Computed values

Compound	Space group	Method	Result
Ca2PdGe	P2_1/m	r2SCAN	4d-projected electron count per Pd site in the occupied bands 9.6; Pd 4d-band center vs. EF (occupied states) -3.10 eV; 4s-projected electron count per Ge site in the occupied bands 1.6; Ge 4s-band center vs. EF (occupied states) -8.38 eV; 4p-projected electron count per Ge site in the occupied bands 4.0; Ge 4p-band center vs. EF (occupied states) -1.95 eV
CsRbSnTeS2	C2/m	r2SCAN+rVV10	5p-projected electron count per Sn site in the occupied bands 2.1; 5s-projected electron count per Te site in the occupied bands 1.8; barycentre of the filled part of the Te 5s band referenced to the valence band edge Ev -9.68 eV; 5p-projected electron count per Te site in the occupied bands 4.8; barycentre of the filled part of the Te 5p band referenced to the valence band edge Ev -0.86 eV; 3p-projected electron count per S site in the occupied bands 4.9
PtAu	R-3m	r2SCAN	5d-projected electron count per Pt site in the occupied bands 9.1; Pt 5d-band center vs. EF (occupied states) -2.76 eV; 5d-projected electron count per Au site in the occupied bands 9.7; Au 5d-band center vs. EF (occupied states) -4.15 eV
Ba4RhSb	C2/c	r2SCAN	5p-projected electron count per Ba site in the occupied bands 6.0; Ba 5p-band center vs. EF (occupied states) -14.46 eV; 4d-projected electron count per Rh site in the occupied bands 9.0; Rh 4d-band center vs. EF (occupied states) -1.80 eV; 5s-projected electron count per Sb site in the occupied bands 1.8; Sb 5s-band center vs. EF (occupied states) -8.96 eV